Compound  Space group  System  Method  Result
SrY2Te4  P2/m  -  PET-OMAD-S (machine-learned potential)  arithmetic mean of the Voigt and Reuss shear moduli 18.87 GPa; aggregate Young's modulus Y (VRH) 47.05 GPa; polycrystalline Poisson's ratio ν (Hill average) 0.247; longitudinal acoustic velocity (polycrystalline average) 3.284 km/s; speed of sound (shear waves, polycrystal) 1.905 km/s; ΘD (elastic) 191.7 K
PtRh4  I4/m  -  SevenNet-0 (machine-learned potential)  arithmetic mean of the Voigt and Reuss shear moduli 62.47 GPa; aggregate Young's modulus Y (VRH) 173.0 GPa; C11 316.1 GPa; C12 206.6 GPa; C13 227.6 GPa; C33 296.9 GPa
Al4CN2S  I-42m  -  SevenNet-l3i5 (machine-learned potential)  arithmetic mean of the Voigt and Reuss shear moduli 70.42 GPa; aggregate Young's modulus Y (VRH) 183.1 GPa; C11 200.1 GPa; C12 115.9 GPa; C13 131.9 GPa; C33 223.3 GPa
HfPtO4  Cmmm  started as Cmmm  SevenNet-0+D3(BJ) (machine-learned potential)  arithmetic mean of the Voigt and Reuss shear moduli 67.21 GPa; aggregate Young's modulus Y (VRH) 182.5 GPa; ΔE (vs. I41md phase) 9.71 meV/atom; polycrystalline Poisson's ratio ν (Hill average) 0.358; longitudinal acoustic velocity (polycrystalline average) 5.474 km/s; speed of sound (shear waves, polycrystal) 2.575 km/s